First-principles data

zincblende boron monophosphide [F-43m, #216], C_i defect, charge state 0, 1×10²⁰ defects per cm³
functional: HSE06 (partly with r²SCAN force constants) + T-matrix and Boltzmann transport
remark: the same calculation in r2SCAN missed its lab check; from a small supercell, whose images affect the defect strongly
avg. phonon-defect relaxation rate 1/τ_def (f = 1.5 THz): 0.76 ns⁻¹
avg. phonon-defect relaxation rate 1/τ_def (f = 2 THz): 2.9 ns⁻¹
avg. phonon-defect relaxation rate 1/τ_def (f = 3 THz): 29 ns⁻¹
avg. phonon-defect relaxation rate 1/τ_def (f = 4 THz): 230 ns⁻¹
avg. phonon-defect relaxation rate 1/τ_def (f = 6 THz): 190 ns⁻¹
avg. phonon-defect relaxation rate 1/τ_def (f = 8 THz): 130 ns⁻¹

monoclinic gallia, Br_O defect, threefold-coordinated O site with two octahedral Ga neighbors, +1 charge state, free-carrier scattering neglected, defect concentration 1 × 10²⁰ cm⁻³
functional: r²SCAN + T-matrix and Boltzmann transport
remark: this method missed its lab check on dopants that give free carriers; the defect's scattering is probably a little low; the longest shear waves are probably too slow
avg. phonon-defect relaxation rate 1/τ_def (f = 1 THz): 0.42 ns⁻¹